Simulation summary

crystal  space group  case  theory  remark  substitutional energy [eV]
NbBiBa2O6  No. 15  Zr atom occupying a Bi lattice site (Zr_Bi), 1-in-4 replacement  r²SCAN+rVV10  doubtful: it includes the strain energy of another functional's geometry  -5.86